La4AuBr5 (C2/m, #12), (010) surface plane, 6.1 Å thick film by HSE06 hybrid DFT (remark: doubtful: it includes the strain energy of another functional's geometry) -> surface energy 0.50 J/m²
Fe2BiSbO8 (Immm, #71) by DFT (PBEsol) (remark: not the ground state; doubtful) -> ΔHf -1.18 eV atom⁻¹
AgCu2 (I4/mmm, #139) by r2SCAN meta-GGA -> unit cell dimension a 2.753 angstrom, cell parameter along the c axis 10.66 angstrom, ρ_calc 9.659 g/cm³, mean nearest-neighbour distance 2.561 angstrom, shortest nearest-neighbor distance 2.484 angstrom
Sr3Al2Si2 (Immm, #71) by HSE06 hybrid DFT (remark: doubtful: it includes the strain energy of another functional's geometry) -> ΔHf -0.44 eV atom⁻¹
Ag4CuIn (Cm, #8), neutral hydrogen interstitial (H_i), 36-site supercell by r2SCAN meta-GGA -> largest displacement of a host atom 0.167 angstrom
Ti4SnC2P (P-6m2, #187), (11-20) surface plane, 7.9 Å thick film by PET-OMat-S (machine-learned potential) -> surface energy 2.08 J/m²
Ba3SrNb2O9 (P-3m1, #164), chlorine substituting for oxygen (ClO) (6-fold site), 1-in-18 replacement by DFT-LDA (remark: doubtful: it includes the strain energy of another functional's geometry) -> ΔE_sub 3.16 eV
Cs2KMoBr3Cl3 (Fmm2) by MACE-MPA-0+D3(BJ) (machine-learned potential) -> ΔHf -1.68 eV atom⁻¹